First-principles data

tetragonal Y₃ScPd₁₂ (space group #123) by r2SCAN meta-GGA => Re(ε) at 633 nm 19, absorptive part ε2 of the complex permittivity for 633 nm light 15
Ba2AuAs (space group Fm-3m) by HSE06 hybrid DFT => calculated smallest valence-to-conduction band separation at the same k-point 1.23 eV, calculated band gap including spin-orbit coupling 0.86 eV, calculated SOC-corrected minimum direct gap 1.16 eV
tetragonal SrCoGe₃ (space group #107) by r2SCAN meta-GGA => interband contribution to ε2 at 0.5 eV 48, interband contribution to ε2 at 0.75 eV 37, interband contribution to ε2 at 1 eV 57, interband contribution to ε2 at 1.25 eV 40, interband contribution to ε2 at 1.5 eV 22, interband contribution to ε2 at 2 eV 17
rhombohedral BaRu₃O₁₂ (space group #161) by r2SCAN meta-GGA => electron occupation of the 5p subshell per barium atom 5.9, barycentre of the filled part of the Ba 5p band referenced to the Fermi energy -12.17 eV, electron occupation of the 4d subshell per ruthenium atom 5.1, barycentre of the filled part of the Ru 4d band referenced to the Fermi energy -7.16 eV, electron occupation of the 2p subshell per oxygen atom 4.6, barycentre of the filled part of the O 2p band referenced to the Fermi energy -4.27 eV
hexagonal Ba₅Re₃O₁₅Br (space group #185) by r2SCAN meta-GGA => CBM effective mass 32.00 m₀
hexagonal Zr₂Fe₃Sn (space group #194) by r2SCAN meta-GGA => ρ × λ (worst axis) 23.6 ×10⁻¹⁶ Ω m², transport spin polarization Pt 18 %
MgNi8 (space group I4/mmm) by r2SCAN meta-GGA => interband contribution to ε2 at 3 eV 10, interband contribution to ε2 at 5 eV 6.4
VMoB3 (space group Cmcm) by r2SCAN meta-GGA => volume 8.8 A^3/atom
tetragonal Sr₅Bi₃F (space group #140) by r²SCAN+rVV10 => minimum strontium–fluorine bond distance d_min 2.48 angstrom, minimum strontium–bismuth bond distance d_min 3.28 angstrom
tetragonal Ba₂Mg₄Sn₃Bi (space group #115) by r2SCAN meta-GGA => Ba 5d projected DOS at the Fermi level (states/eV per Ba atom) 0.085, Sn 5s projected DOS at the Fermi level (states/eV per Sn atom) 0.014, Sn 5p projected DOS at the Fermi level (states/eV per Sn atom) 0.34, Bi 6s projected DOS at the Fermi level (states/eV per Bi atom) 0.036, Bi 6p projected DOS at the Fermi level (states/eV per Bi atom) 0.25
CaSn2O5 (space group Cmcm) by r2SCAN meta-GGA => energy above the convex hull 98 meV/atom, cohesive energy (E_coh) 5.02 eV/atom, crystal density 5.21 g cm⁻³, formation energy with SOC -2.160 eV/atom
L12 Pt₃Ag (space group #221) by r2SCAN meta-GGA => Re(ε) at 633 nm -19, absorptive part ε2 of the complex permittivity for 633 nm light 19